Calculated properties

ωB97X-D3(BJ) run on gaseous CdMe, name: methylcadmium finished: zero-point energy = 0.930 eV, ω_min (harmonic) = 376 1/cm, harmonic wavenumber of the highest-frequency mode = 3177 1/cm
r2SCAN on r2SCAN+rVV10 geometries run on hydroxyl-terminated α-Al₂O₃(0001) at a bridging OH coverage of 15.3 nm⁻², surface O atom (bonded to H and Al, and to B of the adsorbate; donating 2 H bonds to O; 0.3 Å above the adsorbate-free surface's top heavy atom) beside intact adsorbed BMe3, at a coverage of 0.73/nm² finished: net Bader charge of the oxygen atom in the ground state = -1.51 e, Bader charge on O in the core-hole state, including the charge of the hole = -0.94 e
HISS run on diamond-cubic Ge (Fd-3m), Rh on Ge's site, net spin 1 μB at charge 0 and 0 μB at charge -1 finished: offset ΔQ of the potential energy curve minima for charge states 0 and -1 = 3.59 amu^½ Å, largest atomic displacement between the 0 and -1 charge states = 0.17 angstrom
ωB97M-V//ωB97X-D3(BJ) run on gaseous Ir(EtCp)(cod), name: (1,5-cyclooctadiene)(ethylcyclopentadienyl)iridium finished: C 2p character of the vertically ionized orbital = 71 %, Ir 5d character of the vertically ionized orbital = 20 %, H 1s character of the vertically ionized orbital = 5 %, root-mean-square (RMS) radius of the orbital from which the electron is removed in vertical ionization = 2.3 angstrom
ωB97X-D3(BJ) run on metathesis reaction TiCl₄ + Al(C₂H₅)₃ → Ti(C₂H₅)Cl₃ + Al(C₂H₅)₂Cl in the gas phase finished: Ti-C bond length in the first product (bond formed by the reaction) = 2.01 angstrom, Mayer bond order of the new Ti-C bond in the first product = 1.14, Ti Hirshfeld charge (first product) = 0.44 e, length of the newly formed Al–Cl bond in the second product = 2.11 angstrom, Al–Cl Mayer bond order in the second product (new bond) = 1.14, partial atomic charge of aluminum in the second product (Hirshfeld method) = 0.56 e
optB88-vdW//rev-vdW-DF2 run on CH₂C(O)CHCC surface species on a CoSi₂(111) slab with silicon termination (remark: the same calculation in rev-vdW-DF2 missed its lab check) finished: formation energy relative to CH₄(g), H₂O(g) and H₂(g) = 6.46 eV
r²SCAN run on hexagonal lanthanum oxide, fluorine dopant on an oxygen site next to a lanthanum vacancy defect, lowest-energy configuration for each charge state (remark: one charge would lose its carrier to a band; not checked against measurements) finished: transition level (-3/-4) above E_v = 4.47 eV, linear pressure coefficient of ε(-3/-4) − E_VBM = 19 meV/GPa, pressure dependence of the (-3/-4) level depth below E_C, d(E_C − E_T)/dP = -18 meV/GPa
r2SCAN with HSE06 band edges run on alpha-Si3N4 (P31c), Mn on Si's site, on the 6c site with 4 N neighbours at a mean 1.74 Å (remark: this method missed its lab check on levels) finished: ZPL position for hole capture by a center of charge -2 = 3.71 eV, lattice relaxation energy for hole capture by the -2 charge state = 0.80 eV, mean phonon energy of the q → q + 1 hole-capture transition with q = -2 = 92 meV, lower bound on the electron–phonon coupling strength (Huang–Rhys S) for hole capture at defect charge -2 = 8.7, classical energy barrier for hole capture by multiphonon emission at charge -2 = 2.63 eV, emission FWHM at 300 K for hole capture in charge state -2 = 0.66 eV
r²SCAN run on a-In–Ga–Zn–O with cation ratio In:Ga:Zn = 4:1:1, O atom (neighbours In at 2.06 Å (which has 5 O), In at 2.12 Å (5 O), In at 2.14 Å (5 O); 2.24 Å from the defect) at an O vacancy (charge +2; the missing O was bonded to 4 In; nearest metals In at 2.3 Å, In at 2.3 Å, In at 2.5 Å, In at 2.6 Å and Ga at 3.7 Å) (remark: such values missed their lab check; a learned potential made the glass) finished: NQCC C_Q for ¹⁷O = 5.65 MHz, asymmetry parameter of the nuclear quadrupole interaction = 0.03
ωB97M-V//PBE0-D3(BJ) run on gas-phase reaction Nb(NtBu)(OMe)3 → Nb(NtBu)(OMe)2 + OMe (remark: not checked against measurements) finished: bond dissociation enthalpy at 298 K = 434.6 kJ mol⁻¹, reaction Gibbs free energy at 298 K and 1 bar = 376 kJ mol⁻¹, reaction Gibbs free energy at 500 K and 1 bar = 335 kJ mol⁻¹, reaction Gibbs free energy at 700 K and 1 bar = 294 kJ mol⁻¹
r²SCAN run on a-In–Ga–Zn–O with cation ratio In:Ga:Zn = 1:2:1, O atom (bonded to 2 Ga and 1 Zn; 3.43 Å from the defect) at interstitial H (charge -1; as a hydroxyl; nearest metals Zn at 2.4 Å, Ga at 2.5 Å, Zn at 2.6 Å, Ga at 2.7 Å and Zn at 2.7 Å) (remark: such values missed their lab check; a learned potential made the glass; it may ionize in a larger cell; metals trap two of the electrons, and in HSE06 such forms are almost never as stable as charge +1) finished: NQCC C_Q for ¹⁷O = 4.65 MHz, asymmetry parameter of the nuclear quadrupole interaction = 0.78
LAK on r2SCAN geometries run on reduced-density amorphous InGaZnO₄ (ρ = 5.24 g cm⁻³), O atom (bonded to 1 In, 1 Ga and 1 Zn at 1.87 to 2.12 Å), undefected host, quenched structure no. 1 (remark: such values missed their lab check; a learned potential made the glass) finished: NQCC C_Q for ¹⁷O = 4.28 MHz
LAK run on N-for-O substitution in a monoclinic HfO₂(001) stack with TaC(001) electrodes on both sides, 2.1 Å from the outermost atomic plane of the electrode at interface 1, coordinated by 2 Hf and 1 Ta, 7.5×10¹³ cm⁻² (remark: one site in one model) finished: electron transfer to the electrode from the defect (QTAIM/Bader), number of electrons = -0.28, charge state of the N atom by Bader charge partitioning = -1.65 e
ωB97X-D3(BJ) run on gas-phase reaction Al(CH3CH(CH3)O)(CH3)2 + Si(NH2)4 → Al(NHSi(NH2)3)(CH3)2 + CH3CH(CH3)OH, second reactant: a molecular model of an amino group; surface modeled: silicon nitride (remark: the new group bends back onto the metal, which a surface may not allow) finished: Al-N bond length in the first product (bond formed by the reaction) = 1.86 angstrom, Mayer bond order of the new Al-N bond in the first product = 0.82, Al Hirshfeld charge (first product) = 0.47 e
GGA-PBEsol run on substitutional H at the O site in an amorphous HfO₂ stack between TaN(001) electrodes, 1.7 Å from the outermost atomic plane of the electrode at interface 1, coordinated by 3 Hf and 1 Ta, 8.0×10¹³ cm⁻² (remark: one site in one model; not checked against measurements) finished: formation energy at the metal gate Fermi level, chemical potentials from H₂ and O₂ molecules = 5.13 eV
r2SCAN+rVV10//rev-vdW-DF2 run on the reaction Al(N(CH3)2)F* → Al(N(CH3)2)* + F* on Al-terminated Al3Ta(110) (remark: the same calculation in rev-vdW-DF2 missed its lab check) finished: reaction barrier measured from the adsorbed reactant = 1.01 eV
PBEsol on r2SCAN geometries run on indium antimonide (InSb) (F4̄3m), intrinsic stacking fault (ISF) on (111), 2% biaxial compressive strain in the plane finished: change in electron potential energy across the fault in the direction of the cation face = -0.013 eV
PBE0-D3(BJ)//ωB97X-D3(BJ) run on the gas-phase dissociative ionization e⁻ + RhCp(CO)(SMe2) → Rh(CO)(SMe2) + Cp⁺ + 2 e⁻ (remark: not checked against measurements) finished: thermochemical threshold at 0 K = 11.56 eV
HSE run on polar orthorhombic zirconia, tantalum dopant on a zirconium site, each chemical potential set to the energy per atom of the pure element (remark: a hybrid suits this metal reservoir poorly; not checked against measurements) finished: ΔH_f (E_F = E_VBM + E_g/2) = 1.43 eV, defect charge state q (E_F at midgap) = 1 e, E_f(q = +1, E_F = E_VBM) = -1.33 eV, E_f(q = 0, E_F = E_VBM) = 3.37 eV, E_f(q = -1, E_F = E_VBM) = 8.37 eV
PBEsol + Boltzmann transport run on hcp Ru(0001) with one adsorbed Ta atom per cell, 101 Å² surface cell (remark: the same calculation in r2SCAN missed its lab check) finished: diffuse scattering fraction 1 - p (0 for specular scattering) = 0.491, dρ/d(1/t) per surface in the thick-film limit = 3.53 μΩ cm nm, diffuse scattering cross-section per defect, σ_diff = 46.3 Å², Δ(ρt) relative to the clean surface, per defect per nm² = 3.33 μΩ cm nm
scalar-relativistic r2SCAN run on pair of neutral P and Pd atoms in vacuum, head-on approach along the lowest potential curve found, at the stated c.m. energy (remark: not checked against measurements) finished: distance of closest approach r_0 at E = 1000 eV = 0.541 angstrom, distance of closest approach r_0 at E = 3000 eV = 0.3696 angstrom
r2SCAN+rVV10 run on wurtzite AlN with Yb on 25% of the cation sites, stress-free, one quasi-random Al36Yb12N48 cell, uniform polarization reversal through the layered hexagonal structure (remark: not checked against measurements) finished: ferroelectric switching energy barrier = 203.9 meV per formula unit, energy difference between the reversed and initial states at fixed dopant positions = 8.6 meV per formula unit, c-axis spontaneous polarization, half the polarization change on switching = 113.9 μC/cm2
r2SCAN + dilute-defect thermodynamics run on hafnium disilicide (HfSi₂) (Cmcm), silicon vacancy defect, Si 4c site with nearest-neighbor Si at 2.58 Å (remark: not checked against measurements) finished: low-T effective defect formation energy, E_f^eff, for the on-stoichiometry crystal = 1.31 eV
LAK on r2SCAN geometries run on 3C-SiC (F-43m) with Sb on 0.926% of the C sites (4.5×10²⁰ cm⁻³), periodic array of neutral dopants, at the undoped r2SCAN lattice, no spin-orbit coupling (remark: not checked against measurements) finished: rms electron–impurity matrix element times supercell volume at momentum transfer 1.44 Å⁻¹, 0.00 eV from the band edge = 180 eV Å³
ωB97X-D3(BJ) run on gas-phase silylation TS for Zn(CH₃)₂ + SiH₄ → Zn(SiH₃)(CH₃) + CH₄, along the singlet reaction coordinate finished: H-C distance (forming bond) = 1.59 angstrom, Mayer bond order (MBO) of the H–C bond being formed = 0.26
a collision-limit estimate on ωB97M-V//PBE0-D3(BJ) run on the gas-phase reaction SbCl3(NH2Me) → SbCl3 + MeNH2 (remark: not checked against measurements) finished: log10 of an upper bound on the high-pressure rate constant in s⁻¹ at 200 °C = 11.8, log10 of an upper bound on the high-pressure rate constant in s⁻¹ at 300 °C = 12.8
PBE0-D3(BJ) on r2SCAN+rVV10 geometries run on a-SiC:H with 42 at.% H (modeled as Si₄₀C₄₄H₆₀), reaction Si-Si + HF → Si-F + H-Si of one molecule with one Si-Si bond, lowest among the bonds of this kind examined (remark: barely checked against measurements; the glass is a bond-switching model; probably about 0.2 eV too low, to judge by coupled cluster on molecules) finished: transition state energy E_TS (referenced to the free gas and pristine glass) = 0.89 eV
HSE run on wurtzite GaN (P63mc), Li on Ga's site, charge -1, spin 1/2, about C3v symmetry, nucleus: N with 4 Ga at 1.95 to 1.96 Å, 2.98 Å from the atom with the most spin, mean of 3 alike finished: nitrogen-14 hyperfine interaction tensor eigenvalue closest to zero = 1.63 MHz, principal component of A(¹⁴N) with the second-largest magnitude = 1.67 MHz, A(¹⁴N) principal value (largest in magnitude) = 9.02 MHz, core-polarization contribution to the ¹⁴N isotropic hyperfine coupling constant = -2.34 MHz
r2SCAN+rVV10 run on P21/c Hf₀.₅Zr₀.₅O₂ co-doped with 6.25% Gd and 6.25% Ga on the cation sublattice, charge-compensated by vacancies on 3.12% of O sites, zero pressure, one Hf₁₄Zr₁₄Gd₂Ga₂O₆₂ SQS finished: lattice parameter β of the monoclinic cell = 98.6 °, volume per cation site = 34.80 Å^3
r2SCAN-D4//PBE0-D3(BJ) run on gas-phase reaction CH3CH(CH3)NCCHNC(CH3)CH3 → CH3C(CH3)NCH + CH3CH(CH3)NC (remark: not checked against measurements) finished: molar reaction enthalpy at 298 K = 195.7 kJ mol⁻¹
rev-vdW-DF2 run on O3-nickel dioxide (remark: not checked against measurements) finished: E_form = -0.8 eV atom⁻¹
r2SCAN+rVV10//rev-vdW-DF2 run on CCHCHCHCC* dissociation into CCHCHCHC* and C* on the Al/Sc-terminated Al₃Sc(111) surface (remark: the same calculation in rev-vdW-DF2 missed its lab check) finished: reaction barrier measured from the adsorbed reactant = 0.59 eV